Within RPA@r2SCAN, SnSi2C3 (space group Imm2) is found to have an energy of mixing from SiC and SnC in the F-43m structure of 50.96 meV/atom.